Calculated properties

crystal  case  theory  MBO(H–B) for the additional bond between reactants 1 and 2  sum of Hirshfeld charges on the atoms of the first reactant [e]
pre-reaction complex of the gas-phase ligand exchange ZrH3Cl + BH3 → ZrH4 + BH2Cl  calculated as a singlet  ωB97X-D3(BJ)  0.70  0.12